Computed values

1. rhombohedral GaIn3N4 [R-3m], neutral N vacancy defect (VN) (next to 3 Ga and 3 In), 32-atom cell, from the pure elements: optPBE-vdW (remark: doubtful) defect formation enthalpy ΔHf 1.0 eV
2. Ti2Ir6B [Fm-3m], neutral B vacancy, 36-atom cell, from the pure elements: DFT (PBEsol) defect formation enthalpy ΔHf 0.3 eV
3. hexagonal SnHf3N2 [P6_3/mmc], neutral N vacancy defect (VN), 36-atom cell, from the pure elements: DFT (PBEsol) defect formation enthalpy ΔHf 3.5 eV
4. tetragonal SnNb14Ta [P4/mmm], neutral Nb vacancy defect (VNb) (site 2 of 5), 32-atom cell, from the pure elements: r2SCAN+SOC (remark: doubtful: it includes the strain energy of another functional's geometry) defect formation enthalpy ΔHf 2.3 eV
5. monoclinic La2Mg5Ca [C2/m], neutral La-on-Ca antisite (LaCa), 32-atom cell, from the pure elements: DFT (PBEsol) defect formation enthalpy ΔHf 0.0 eV
6. tetragonal Rh5Y4Mg [P4/mmm], neutral Y vacancy defect (VY) (14-fold site), 40-atom cell, from the pure elements: SevenNet-l3i5 (machine-learned potential) defect formation enthalpy ΔHf 3.5 eV
7. Pt3Se4Te2, neutral Te vacancy defect (VTe) (site 2 of 2) in a sheet, 27-atom cell, from the pure elements: vdW-DF2 (remark: doubtful: it includes the strain energy of another functional's geometry) defect formation enthalpy ΔHf 0.8 eV
8. monoclinic MoW3Ta2N6 [Cm], neutral N vacancy defect (VN) (next to 1 Ta and 5 W), 36-atom cell, from the pure elements: MS0 (remark: doubtful: it includes the strain energy of another functional's geometry) defect formation enthalpy ΔHf 0.0 eV
9. Tl2Cu2GeTe4 [Fmm2], neutral Tl-on-Te antisite (site 2 of 2), 36-atom cell, from the pure elements: SOGGA (remark: doubtful: it includes the strain energy of another functional's geometry) defect formation enthalpy ΔHf 1.0 eV
10. tetragonal Pd4HfMg3 [I4/mmm], neutral interstitial C (C(i)), 32-atom cell, from the pure elements: MACE-MPA-0 (machine-learned potential) defect formation enthalpy ΔHf 2.1 eV
11. monoclinic Al5In3P6Sb2 [Cm], neutral Sb-on-In antisite (SbIn) (site 3 of 3), 48-atom cell, from the pure elements: r2SCAN+SOC (remark: doubtful: it includes the strain energy of another functional's geometry) defect formation enthalpy ΔHf 2.5 eV
12. tetragonal AuPd4Ca5 [P4/mmm], neutral Ca vacancy defect (VCa) (site 2 of 3), 40-atom cell, from the pure elements: r2SCAN+SOC (remark: doubtful: it includes the strain energy of another functional's geometry) defect formation enthalpy ΔHf 2.7 eV